{"compound": "MgScInI6", "space_group": "P312", "method": "r2SCAN+rVV10", "distance between the nearest scandium and iodine atoms [Å]": 2.89, "distance between the nearest magnesium and iodine atoms [Å]": 2.91, "distance between the nearest indium and iodine atoms [Å]": 3.38}